DFT results

Task: estimate the r2SCAN+rVV10 result for an unsupported 5-cation-layer (111) slab cleaved from ferroelectric o-Hf0.5Zr0.5O2 (Pca21) (polar axis: c, cation order: alternating Hf/Zr planes, cell: 1×2 (91 Å²), adsorbates per cell: 3 OH⁻ (positive face) and 3 H⁺ (negative face)) (remark: not checked against measurements).
Answer: mean bond length in cation plane 1 from the P+ surface 2.123 Å, mean bond length in cation plane 2 from the P+ surface 2.159 Å, mean bond length in cation plane 3 from the P+ surface 2.141 Å, mean bond length in cation plane 4 from the P+ surface 2.138 Å and mean bond length in cation plane 5 from the P+ surface 2.119 Å

Q: What does r2SCAN+rVV10 give for a vacuum-separated ZrO2 (110) slab containing 2 cation planes and constructed from the tetragonal structure (space group P42/nmc) (indexed with a = 3.6 Å, b = 3.6 Å, c = 5.2 Å, coverage of 2 H2O per 26 Å² on each surface) (remark: not checked against measurements)?
A: The ⟨d_bond⟩ in cation layer 1 from the surface (both faces averaged) is 2.180 Å.

Task: estimate the r2SCAN+rVV10 result for a vacuum-separated HfO2 (110) slab containing 6 cation planes and constructed from the tetragonal structure (space group P42/nmc) (atomic oxygen chemisorbed as peroxide, 1 per side in each 26 Å² surface cell, axes of the 3.6 × 3.6 × 5.2 Å cell) (remark: not checked against measurements; it may have no barrier to the lower form; only metastable).
Answer: ⟨d_bond⟩ in cation layer 1 from the surface (both faces averaged) 2.115 Å, ⟨d_bond⟩ in cation layer 2 from the surface (both faces averaged) 2.139 Å and ⟨d_bond⟩ in cation layer 3 from the surface (both faces averaged) 2.139 Å